DFT results

According to r2SCAN ΔSCF on r2SCAN+rVV10 geometries, a surface Pt atom (bonded to 9 Pt, and to Cl of the adsorbate; level with the adsorbate-free surface's top heavy atom; one of 3 alike) beside reacted Si2Cl6 (split into Cl3Si (on Pt), Cl2Si (on Pt) and Cl (on Pt)) on adsorbate-free Pt (111) facet (adsorbed at a surface density of 0.94 × 10¹⁴ per cm²) (remark: its lab check passed, but had no case like this; other products may be lower) has a Pt 4f7/2 BE (vs. EF, one-point calibration to experiment) of 70.99 eV, a ΔBE(Pt 4f7/2) vs. the substrate peak of -0.08 eV, a Pt 4f7/2 core-level shift excluding final-state screening, relative to the same line of the substrate of -0.18 eV and a final-state relaxation term in BE(Pt 4f7/2) − BE(substrate Pt 4f7/2) of 0.10 eV.